PBEsol run on MgAl2SeS2Te (#1) finished: compression modulus = 37 GPa
PBEsol run on SrCaLa2Pt8 (#12) finished: compression modulus = 106 GPa